DFT results

Within r²SCAN+rVV10, Ba2BiInSeS4 [Cmc21] is found to have a mass density of 5.36 g/cm^3 and a cohesive energy of 4.25 eV/atom. CsKZnBe2Te4 [C2/m] was studied in r²SCAN+rVV10, where its net spin moment equals 0.00 μB/atom.